DFT results

At the PET-MAD (a learned potential) level, a Σ7(123) GB in Mo with S_i in void 1 and S_Mo at the tight site shows a mean segregation energy ΔE_seg per point defect of -1.92 eV and an excess volume of 1.26 angstrom.
At the PET-MAD (a learned potential) level, a Σ5(310) grain boundary in Ir with C in hole 1 shows a mean segregation energy ΔE_seg per point defect of -1.60 eV, an EGB of 0.447 J/m² and an excess volume of 0.580 angstrom.
According to PET-MAD (a learned potential), a Σ5(310) grain boundary in Mo with C in hole 1, in a 2-fold cell has a mean segregation energy ΔE_seg per point defect of -2.30 eV, an EGB of 0.471 J/m² and an excess volume of 0.315 angstrom.
According to PET-MAD (a learned potential), the Mo Σ5(310) grain boundary with B at interstitial site 1 has a mean segregation energy ΔE_seg per point defect of -3.29 eV, an EGB of -1.71 J/m² and an excess volume of 0.437 angstrom.
At the r2SCAN meta-GGA level, a Σ11(113) grain boundary in Ir with H in hole 1 and H in hole 2 and Si for its roomy atom and Si for its tight atom, in a 2-fold cell shows a mean segregation energy ΔE_seg per point defect of -0.465 eV, an EGB of -0.616 J/m² and an excess volume of 1.54 angstrom.
According to r2SCAN (our DFT code, relaxing), a (10-13) grain boundary in Ru with its roomy atom taken out and its tight atom taken out, in a 2-fold cell has a mean segregation energy ΔE_seg per point defect of -0.365 eV, an EGB of 2.62 J/m², an excess volume of 0.584 angstrom and a specific resistance of 0.6169 fΩ m².
According to PET-MAD (a learned potential), a Σ11(113) grain boundary in Ir with Cl in hole 2 has a mean segregation energy ΔE_seg per point defect of -1.58 eV and an excess volume of 1.35 angstrom.
At the PET-MAD (a learned potential) level, the second variant of the Σ5 (100) twist boundary in copper with the compressed atom removed shows a mean segregation energy ΔE_seg per point defect of -0.226 eV, an EGB of 1.54 J/m² and an excess volume of 0.592 angstrom.
At the PET-MAD (a learned potential) level, the Ru (101̄5) GB with C_i (site 1) + C_i (site 3) + O_Ru (tight site) shows a mean segregation energy ΔE_seg per point defect of -1.22 eV, an EGB of -0.0826 J/m² and an excess volume of 0.699 angstrom.
According to r2SCAN meta-GGA, a Σ9(114) grain boundary in W, second form, with Si for its roomy atom has a mean segregation energy ΔE_seg per point defect of -0.259 eV, an EGB of 2.96 J/m², an excess volume of 0.748 angstrom and a specific resistance of 1.596 fΩ m².
At the r2SCAN (our DFT code, relaxing) level, a Σ5 twist (100) grain boundary in Cu with S in hole 1 and S for its tight atom shows a mean segregation energy ΔE_seg per point defect of -0.487 eV, an EGB of 0.376 J/m² and an excess volume of 1.06 angstrom.
According to r2SCAN (VASP, on a learned potential's structure, coarse mesh), the Ru (202̄1) grain boundary with O at interstitial site 1 has a mean segregation energy ΔE_seg per point defect of -1.04 eV and an EGB of 0.299 J/m².